{"compound": "bare TiN(100)", "system": "reaction C4H7O* + H2 → butanal + H* at a full inhibitor layer of butanal (bound by butanal → C4H7O* + ½ H2; 5.6 per nm²), 1.78 nm² cell", "method": "optB88-vdW//r2SCAN+rVV10", "remark": "r2SCAN+rVV10 missed its lab check on layers' densities and losses", "ΔE‡ (from the adsorbed state) [eV]": 0.84, "ΔE‡ relative to the separated reactants [eV]": 0.76, "ΔEr for forming the adsorbed products from the non-interacting reactants [eV]": 0.53, "ΔE, separated reactants → separated products [eV]": 1.75, "desorption energy E_des of the gas-phase product [eV]": 1.22}